DFT results

compound, space group, method, result, expt.
Pd5Se2, "C2/c, monoclinic", r2SCAN, modulus of rigidity 26 GPa; tensile modulus 72 GPa, -
orthorhombic barium orthosilicate, -, r2SCAN, ρ 5.44 g/cm^3; formation energy with respect to competing phases -76 meV/atom; atomisation energy per atom 6.14 eV atom⁻¹, density 5.48 g/cm³ (Eu2+-activated phosphor)